First-principles data

## amorphous CoSi, melt-quenched, begun with parallel moments, atoms at rest
r2SCAN + Kubo-Greenwood on PBEsol geometries results
remark: the same calculation in PBEsol missed its lab check on glasses; the true value may be far higher, owing to localization; this functional tends to overestimate metals' moments; a learned potential made the glass
residual resistivity of one spin channel alone (spin parallel to the starting moments): 550 μΩ cm
residual resistivity of one spin channel alone (spin antiparallel to the starting moments): 1100 μΩ cm